Within rev-vdW-DF2, an adsorbed fluorine atom on freestanding single-layer MoS₂ (2H phase) under a biaxial tensile strain of 4% (remark: depends on the cell's size; not checked against measurements) is found to have a binding energy of the free neutral atom to the sheet (positive if bound) of 1.79 eV.
Ta adsorbed on free-standing single-layer 2H-WS₂ was studied in r2SCAN+rVV10 (remark: the same atoms are lower as another defect; not checked against measurements), where its binding energy of the free neutral atom to the sheet (positive if bound) equals 2.58 eV.